First-principles data

| compound | case | theory | remark | Bader partial charge on the aluminum atom [e] | net Bader charge of all ligands [e] | outward displacement of the Al atom [angstrom] | shortest Al-surface bond distance, d_min [angstrom] | Nb(Al–surface), remaining |
|---|---|---|---|---|---|---|---|---|
| α-AlF3(01-12) at its sixfold site | top Al atom (originally bonded to 6 F) carrying 2 NH3, 1.92 nm² cell | r2SCAN+rVV10 | a state may be metastable | 2.60 | 0.10 | 1.40 | 1.78 | 3 |